Computed values

[DFT-r2SCAN] Ta2O5 in Pmmn, Al substituting for Ta, 6.25% Al: a-axis length = 3.831 Å, lattice parameter b = 12.94 Å, unit-cell parameter c = 3.863 Å, average nearest-neighbor distance at the 6-coordinate dopant site = 1.913 Å, relative change in mean atomic volume = -0.983 %
[DFT-r2SCAN] HfCoGe in P4/nmm, #129, substitutional Ga on the Ge site (Ga_{Ge}), 1 out of 8: density of states N(E) averaged over approximately E_F ± 0.4 eV = 0.616 states/eV per atom
[vdW-DF2] potassium tetrabromozincate (K2ZnBr4) in P2_1/m, #11, substitutional Cu on the Zn site (Cu_{Zn}), doped with 25% copper: calculated largest E_g near the Fermi energy = 2.817 eV, calculated occupied-unoccupied gap = 0.175 eV
[HISS] EuCuGa3 in I4mm, #107, (100) slab, 8.4 Å thick (remark: not the ground state): net spin moment = 1.47 μB/atom